Simulation summary

DFT (LDA) run on Cd3ZnS2Te2 (space group P3m1), neutral Zn vacancy, 32-atom cell (remark: doubtful) finished: net spin magnetization integrated over the cell = 0.213 μB, highest spin moment of any atom = 0.080 μB
PBEsol+SOC run on wolframite-type NiMoO4 (space group P2/c), Al substituting for Ni, 1 in 4 (remark: not the ground state) finished: net spin magnetization integrated over the cell = 4.991 μB, highest spin moment of any atom = 1.348 μB, max. abs. orbital moment on a single atom = 0.135 μB
DFT-r2SCAN run on monoclinic silver carbonate, Ir incorporated on the Ag sublattice, 25% Ir (remark: doubtful) finished: net spin magnetization integrated over the cell = 0.333 μB, highest spin moment of any atom = 0.214 μB
MS0 run on K₂CdPbO₄ (space group P2/m, monoclinic), neutral Pb monovacancy, 32-atom cell finished: net spin magnetization integrated over the cell = 4 μB, highest spin moment of any atom = 0.611 μB
DFT-r2SCAN run on CuRhSnSe₄ (space group Imma, orthorhombic), Cd incorporated on the Rh sublattice, 1 in 4 (remark: doubtful) finished: net spin magnetization integrated over the cell = 0.464 μB, highest spin moment of any atom = 0.035 μB
BEEF-vdW run on IrCoGa₂ (space group Fm3̄m, cubic), Pd incorporated on the Ir sublattice, 1 in 8 (remark: doubtful) finished: net spin magnetization integrated over the cell = 3.204 μB
DFT (LDA) run on RbKPdC₂ (space group P3m1, trigonal), B incorporated on the C sublattice (site 2 of 2), 1 in 12 (remark: doubtful) finished: net spin magnetization integrated over the cell = 1 μB, highest spin moment of any atom = 0.302 μB
r²SCAN+rVV10 run on Rb₆Ag₃Cr₃Se₂Cl₁₆ (space group P1, triclinic), far pair (remark: doubtful) finished: net spin magnetization integrated over the cell = 7 μB, highest spin moment of any atom = 2.849 μB, E_int of the pair (< 0 for attraction) = -0.067 eV